{"formula": "Cu3AuI4", "sg": "P-43m", "xc": "DFT (r2SCAN)", "average electron effective mass [m₀]": 0.16}
{"formula": "CaSnI4", "sg": "C2/m", "xc": "rVV10", "average electron effective mass [m₀]": 0.39}
{"formula": "Sr2Bi2O2S3", "sg": "C2/m", "xc": "DFT (r2SCAN)", "average electron effective mass [m₀]": 0.42}
{"formula": "lithium aluminum disulfide (LiAlS2)", "sg": "I-42d", "xc": "DFT (LDA)", "average electron effective mass [m₀]": 0.41}